{"compound": "an isolated pair of neutral Zr and Ag atoms", "system": "lowest electronic state found, spin-unrestricted", "method": "scalar-relativistic r2SCAN", "net unpaired electron count at an internuclear distance of 2.4 Å": 3}
{"compound": "homonuclear pair of neutral beryllium atoms in isolation", "system": "lowest-energy spin-unrestricted solution found", "method": "scalar-relativistic MP2", "remark": "unlike r2SCAN's", "net unpaired electron count at an internuclear distance of 1.8 Å": 0.00}
{"compound": "magnesium–silicon neutral-atom pair in isolation", "system": "lowest-energy spin-unrestricted solution found", "method": "scalar-relativistic PBE0", "remark": "unlike r2SCAN's", "net unpaired electron count at an internuclear distance of 0.15 Å": 0.00}
{"compound": "argon–iron neutral-atom pair in isolation", "system": "lowest-energy spin-unrestricted solution found", "method": "scalar-relativistic r2SCAN", "net unpaired electron count at an internuclear distance of 0.2 Å": 0.00, "net unpaired electron count at an internuclear distance of 0.25 Å": 0.00, "net unpaired electron count at an internuclear distance of 0.3 Å": 0.00, "net unpaired electron count at an internuclear distance of 0.35 Å": 0.00, "net unpaired electron count at an internuclear distance of 0.4 Å": 0.00, "net unpaired electron count at an internuclear distance of 0.45 Å": 0.00}
{"compound": "calcium–zirconium neutral-atom pair in isolation", "system": "lowest-energy spin-unrestricted solution found", "method": "scalar-relativistic r2SCAN", "net unpaired electron count at an internuclear distance of 1.2 Å": 4, "net unpaired electron count at an internuclear distance of 1.3 Å": 4, "net unpaired electron count at an internuclear distance of 1.4 Å": 4, "net unpaired electron count at an internuclear distance of 1.5 Å": 4, "net unpaired electron count at an internuclear distance of 1.6 Å": 4, "net unpaired electron count at an internuclear distance of 1.8 Å": 4}
{"compound": "titanium–iodine neutral-atom pair in isolation", "system": "lowest-energy spin-unrestricted solution found", "method": "scalar-relativistic r2SCAN", "net unpaired electron count at an internuclear distance of 0.4 Å": 1, "net unpaired electron count at an internuclear distance of 0.45 Å": 1, "net unpaired electron count at an internuclear distance of 0.5 Å": 1, "net unpaired electron count at an internuclear distance of 0.6 Å": 1, "net unpaired electron count at an internuclear distance of 0.7 Å": 1, "net unpaired electron count at an internuclear distance of 0.8 Å": 1}
{"compound": "sulfur–niobium neutral-atom pair in isolation", "system": "lowest-energy spin-unrestricted solution found", "method": "scalar-relativistic PBE0", "remark": "unlike r2SCAN's", "net unpaired electron count at an internuclear distance of 1.2 Å": 3}
{"compound": "ruthenium–rhenium neutral-atom pair in isolation", "system": "lowest-energy spin-unrestricted solution found", "method": "scalar-relativistic MP2", "remark": "less sure, as one determinant describes the pair poorly; unlike r2SCAN's", "net unpaired electron count at an internuclear distance of 1.8 Å": 1}
{"compound": "beryllium–strontium neutral-atom pair in isolation", "system": "lowest-energy spin-unrestricted solution found", "method": "scalar-relativistic CCSD(T)", "remark": "unlike r2SCAN's", "net unpaired electron count at an internuclear distance of 0.3 Å": 2}
{"compound": "zirconium–indium neutral-atom pair in isolation", "system": "lowest-energy spin-unrestricted solution found", "method": "scalar-relativistic Hartree-Fock", "remark": "unlike r2SCAN's", "net unpaired electron count at an internuclear distance of 0.4 Å": 3, "net unpaired electron count at an internuclear distance of 0.45 Å": 5, "net unpaired electron count at an internuclear distance of 0.7 Å": 5, "net unpaired electron count at an internuclear distance of 0.8 Å": 5, "net unpaired electron count at an internuclear distance of 0.9 Å": 5, "net unpaired electron count at an internuclear distance of 1 Å": 5}
{"compound": "helium–lanthanum neutral-atom pair in isolation", "system": "lowest-energy spin-unrestricted solution found", "method": "scalar-relativistic r2SCAN", "net unpaired electron count at an internuclear distance of 1.2 Å": 3, "net unpaired electron count at an internuclear distance of 1.3 Å": 3, "net unpaired electron count at an internuclear distance of 1.4 Å": 3, "net unpaired electron count at an internuclear distance of 1.5 Å": 3, "net unpaired electron count at an internuclear distance of 1.6 Å": 3, "net unpaired electron count at an internuclear distance of 1.8 Å": 3}
{"compound": "zinc–tantalum neutral-atom pair in isolation", "system": "lowest-energy spin-unrestricted solution found", "method": "scalar-relativistic r2SCAN", "net unpaired electron count at an internuclear distance of 2.4 Å": 5, "net unpaired electron count at an internuclear distance of 2.6 Å": 5}
{"compound": "nitrogen–vanadium neutral-atom pair in isolation", "system": "lowest-energy spin-unrestricted solution found", "method": "scalar-relativistic r2SCAN", "net unpaired electron count at an internuclear distance of 0.8 Å": 2, "net unpaired electron count at an internuclear distance of 0.9 Å": 2, "net unpaired electron count at an internuclear distance of 1 Å": 2, "net unpaired electron count at an internuclear distance of 1.1 Å": 2, "net unpaired electron count at an internuclear distance of 1.2 Å": 2, "net unpaired electron count at an internuclear distance of 1.3 Å": 2}
{"compound": "gallium–strontium neutral-atom pair in isolation", "system": "lowest-energy spin-unrestricted solution found", "method": "scalar-relativistic Hartree-Fock", "remark": "unlike r2SCAN's", "net unpaired electron count at an internuclear distance of 1.5 Å": 3, "net unpaired electron count at an internuclear distance of 1.6 Å": 3}
{"compound": "chromium–strontium neutral-atom pair in isolation", "system": "lowest-energy spin-unrestricted solution found", "method": "scalar-relativistic r2SCAN", "remark": "spin-contaminated, so the true ground state's may differ", "net unpaired electron count at an internuclear distance of 2.2 Å": 4}
{"compound": "homonuclear pair of neutral zirconium atoms in isolation", "system": "lowest-energy spin-unrestricted solution found", "method": "scalar-relativistic r2SCAN", "remark": "spin-contaminated, so the true ground state's may differ", "net unpaired electron count at an internuclear distance of 0.3 Å": 0.00, "net unpaired electron count at an internuclear distance of 1.3 Å": 0.00, "net unpaired electron count at an internuclear distance of 1.4 Å": 0.00, "net unpaired electron count at an internuclear distance of 1.5 Å": 0.00, "net unpaired electron count at an internuclear distance of 1.6 Å": 0.00, "net unpaired electron count at an internuclear distance of 1.8 Å": 0.00}
{"compound": "cobalt–lanthanum neutral-atom pair in isolation", "system": "lowest-energy spin-unrestricted solution found", "method": "scalar-relativistic LDA", "remark": "unlike r2SCAN's", "net unpaired electron count at an internuclear distance of 0.6 Å": 2}
{"compound": "an isolated pair of neutral Ar and Ti atoms", "system": "lowest electronic state found, spin-unrestricted", "method": "scalar-relativistic CCSD(T)", "remark": "unlike r2SCAN's", "net unpaired electron count at an internuclear distance of 1.1 Å": 2, "net unpaired electron count at an internuclear distance of 1.8 Å": 2, "net unpaired electron count at an internuclear distance of 2 Å": 2, "net unpaired electron count at an internuclear distance of 2.2 Å": 2, "net unpaired electron count at an internuclear distance of 2.4 Å": 2, "net unpaired electron count at an internuclear distance of 2.6 Å": 2}
{"compound": "silicon–chromium neutral-atom pair in isolation", "system": "lowest-energy spin-unrestricted solution found", "method": "scalar-relativistic Hartree-Fock", "remark": "unlike r2SCAN's", "net unpaired electron count at an internuclear distance of 0.35 Å": 2, "net unpaired electron count at an internuclear distance of 0.6 Å": 2, "net unpaired electron count at an internuclear distance of 0.8 Å": 4, "net unpaired electron count at an internuclear distance of 0.9 Å": 4, "net unpaired electron count at an internuclear distance of 1 Å": 4}
{"compound": "an isolated pair of neutral Tc and Hf atoms", "system": "lowest electronic state found, spin-unrestricted", "method": "scalar-relativistic r2SCAN", "net unpaired electron count at an internuclear distance of 1.4 Å": 1, "net unpaired electron count at an internuclear distance of 1.5 Å": 1, "net unpaired electron count at an internuclear distance of 1.6 Å": 1, "net unpaired electron count at an internuclear distance of 1.8 Å": 1, "net unpaired electron count at an internuclear distance of 2 Å": 1}
{"compound": "ruthenium–iridium neutral-atom pair in isolation", "system": "lowest-energy spin-unrestricted solution found", "method": "scalar-relativistic LDA", "remark": "unlike r2SCAN's", "net unpaired electron count at an internuclear distance of 0.7 Å": 3}
{"compound": "boron–zirconium neutral-atom pair in isolation", "system": "lowest-energy spin-unrestricted solution found", "method": "scalar-relativistic Hartree-Fock", "remark": "unlike r2SCAN's", "net unpaired electron count at an internuclear distance of 1.8 Å": 5}
{"compound": "an isolated pair of neutral Be and Pd atoms", "system": "lowest electronic state found, spin-unrestricted", "method": "scalar-relativistic CCSD(T)", "remark": "unlike r2SCAN's", "net unpaired electron count at an internuclear distance of 0.2 Å": 0.00}
{"compound": "calcium–scandium neutral-atom pair in isolation", "system": "lowest-energy spin-unrestricted solution found", "method": "scalar-relativistic r2SCAN", "net unpaired electron count at an internuclear distance of 0.5 Å": 1, "net unpaired electron count at an internuclear distance of 0.6 Å": 1, "net unpaired electron count at an internuclear distance of 0.7 Å": 1, "net unpaired electron count at an internuclear distance of 0.8 Å": 3, "net unpaired electron count at an internuclear distance of 0.9 Å": 3, "net unpaired electron count at an internuclear distance of 1 Å": 5}
{"compound": "manganese–cadmium neutral-atom pair in isolation", "system": "lowest-energy spin-unrestricted solution found", "method": "scalar-relativistic MP2", "remark": "unlike r2SCAN's", "net unpaired electron count at an internuclear distance of 1.4 Å": 5, "net unpaired electron count at an internuclear distance of 1.8 Å": 7}
{"compound": "hydrogen–helium neutral-atom pair in isolation", "system": "lowest-energy spin-unrestricted solution found", "method": "scalar-relativistic r2SCAN", "net unpaired electron count at an internuclear distance of 0.05 Å": 1, "net unpaired electron count at an internuclear distance of 0.07 Å": 1, "net unpaired electron count at an internuclear distance of 0.1 Å": 1, "net unpaired electron count at an internuclear distance of 0.125 Å": 1, "net unpaired electron count at an internuclear distance of 0.15 Å": 1, "net unpaired electron count at an internuclear distance of 0.2 Å": 1}
{"compound": "chlorine–tellurium neutral-atom pair in isolation", "system": "lowest-energy spin-unrestricted solution found", "method": "scalar-relativistic Hartree-Fock", "remark": "unlike r2SCAN's", "net unpaired electron count at an internuclear distance of 0.45 Å": 3}
{"compound": "chlorine–mercury neutral-atom pair in isolation", "system": "lowest-energy spin-unrestricted solution found", "method": "scalar-relativistic Hartree-Fock", "remark": "unlike r2SCAN's", "net unpaired electron count at an internuclear distance of 0.35 Å": 1, "net unpaired electron count at an internuclear distance of 0.4 Å": 1}
{"compound": "copper–indium neutral-atom pair in isolation", "system": "lowest-energy spin-unrestricted solution found", "method": "scalar-relativistic PBE0", "remark": "unlike r2SCAN's", "net unpaired electron count at an internuclear distance of 0.45 Å": 0.00}
{"compound": "rubidium–iodine neutral-atom pair in isolation", "system": "lowest-energy spin-unrestricted solution found", "method": "scalar-relativistic r2SCAN", "net unpaired electron count at an internuclear distance of 0.7 Å": 2, "net unpaired electron count at an internuclear distance of 0.8 Å": 2, "net unpaired electron count at an internuclear distance of 0.9 Å": 2, "net unpaired electron count at an internuclear distance of 1 Å": 2, "net unpaired electron count at an internuclear distance of 1.1 Å": 2, "net unpaired electron count at an internuclear distance of 1.2 Å": 2}
{"compound": "chlorine–calcium neutral-atom pair in isolation", "system": "lowest-energy spin-unrestricted solution found", "method": "scalar-relativistic ωB97M-V", "remark": "unlike r2SCAN's", "net unpaired electron count at an internuclear distance of 1 Å": 1}
{"compound": "an isolated pair of neutral Zr and Xe atoms", "system": "lowest electronic state found, spin-unrestricted", "method": "scalar-relativistic CCSD(T)", "remark": "unlike r2SCAN's", "net unpaired electron count at an internuclear distance of 3.25 Å": 2}